{"compound": "gas-phase adduct of TiI₄ with PH₃ preceding protonolysis to Ti(PH₂)I₃ and HI", "system": "singlet state", "method": "ωB97X-D3(BJ)", "titanium–iodine distance for the bond that the reaction cleaves [angstrom]": 2.55, "MBO of the Ti–I bond that breaks in the reaction": 1.19, "hydrogen–phosphorus distance for the bond that the reaction cleaves [angstrom]": 1.41, "MBO of the H–P bond that breaks in the reaction": 0.94, "r(Ti–P) for the bond made in the reaction [angstrom]": 2.55, "MBO of the Ti–P bond that forms in the reaction": 0.61}